First-principles data

formula, space group, method, result
monoclinic F2 I1 Mn1, #12, r2SCAN+U+rVV10, Fermi-level density of states g(E_F) in the presence of SOC 0.19 per eV per atom
orthorhombic Si6 V2 W1, #21, r2SCAN, Fermi-level density of states g(E_F) in the presence of SOC 0.37 per eV per atom; E_coh with spin-orbit coupling 5.37 eV per atom